RPBE//r2SCAN+rVV10 run on Ge(111), with one H on each top Ge atom, etch step (*Ge)GeH(OH)2 + HF(g) → *GeH + GeHF(OH)2(g) (HF breaking the last Ge-Ge back bond), 1.25 nm² cell (remark: r2SCAN+rVV10 missed its lab check on barriers) finished: forward barrier from the adsorbed state = 1.84 eV, barrier height relative to the separated reactants = 1.59 eV, energy barrier for the back reaction from the adsorbed product complex = 1.69 eV
HSE06-D3(BJ)//r2SCAN+rVV10 with a ωB97M-V cluster correction run on (101) surface of α-cristobalite SiO2 with a single-silanol density of 4.9 nm⁻², etch step (*O)SiF3 + HF(g) + MeOH(g) → *OH + CH3OH(g) + SiF4(g) (HF breaking the last Si-O back bond, with MeOH as the proton's relay; once the site has reacted with 2 HF), periodic slab with a lateral area of 1.63 nm² (remark: r2SCAN+rVV10 missed its lab check on barriers; the saddle may be that of another motion) finished: forward barrier from the adsorbed state = 0.55 eV, barrier height relative to the separated reactants = -0.64 eV, energy barrier for the back reaction from the adsorbed product complex = 0.48 eV, overall energy barrier (largest increase from any state to a subsequent one, including desorption) = 1.18 eV